First-principles data

1. Cu$_{4}$Rh$_{2}$NiAl$_{7}$ in C2/m, no. 12: PET-OMat-S (machine-learned potential) G$_{Hill}$ 54.08 GPa, Hill-averaged Young's modulus 143.9 GPa, ν$_{VRH}$ 0.331, polycrystalline P-wave velocity 5.786 km/s, speed of sound (shear waves, polycrystal) 2.911 km/s, θ$_{D}$ from the mean sound velocity 411.8 K
2. Ca$_{3}$Ag$_{2}$Sn$_{2}$P$_{4}$ in P-3m1, no. 164: HSE06 hybrid DFT electronic density of states near the Fermi level (within about 0.4 eV) 0.084 states/eV per atom
3. Lu$_{6}$MnAs$_{2}$ in P-62m, no. 189: PBEsol+DMFT largest persistent d-electron local moment in the paramagnet 0.646 Bohr magnetons, largest unscreened (instantaneous) d-shell local moment 2.306 Bohr magnetons, quasiparticle mass enhancement 1/Z 1.119
4. Zr$_{3}$PdSi$_{3}$ in C2/m, no. 12, +1.5% biaxial strain in the (001) plane: DFT (PBEsol) electronic density of states near the Fermi level (within about 0.4 eV) 0.459 states/eV per atom, strain energy per atom 6.918 meV/atom, half-trace of the in-plane stress tensor (compression negative) 4.262 GPa
5. C$_{4}$H$_{3}$Cl$_{2}$NS in P2$_{1}$/c, no. 14, at 3 GPa: DFT-LDA hole eff. mass (directional harmonic avg.) 1.752 m_0
6. Hf$_{2}$Ir$_{2}$Co$_{2}$InGa in P-4m2, no. 115, +2% biaxial strain in the (001) plane: DFT (PBEsol) average volume per atom 15.6 Å³/atom
7. RbYS$_{2}$ in R-3m, no. 166: DFT (PBEsol) (remark: without LO-TO splitting) highest phonon wavenumber at q = 0 (without LO–TO splitting) 269 cm-1
8. In2AlP3 in I4/mmm: r2SCAN meta-GGA average volume per atom 19.3 Å³/atom
9. Sn5C3Si2 in Imm2: r2SCAN meta-GGA electronic density of states near the Fermi level (within about 0.2 eV) 0.259 states/eV per atom
10. Ag$_{2}$InSbSe$_{4}$ in I-4m2, no. 119, +1% biaxial strain in the (001) plane: HSE06 hybrid DFT electronic density of states near the Fermi level (within about 0.2 eV) 0.163 states/eV per atom
11. PS2 in P-3m1: SCAN+rVV10 electronic density of states near the Fermi level (within about 0.2 eV) 0.347 states/eV per atom, avg. Fermi velocity v$_{F}$ 6.155 10⁵ m/s
12. Fe$_{2}$Ir$_{5}$ in Immm, no. 71: DFT (PBEsol) (remark: not the ground state) ρ$_{calc}$ 19.25 g/cm3, average nearest-neighbour interatomic distance 2.621 Å, cell parameter a 2.675 Å, b-axis length 3.721 Å, c-axis lattice parameter 18.59 Å, average Ir-site bond length (12 nearest neighbors) 2.657 Å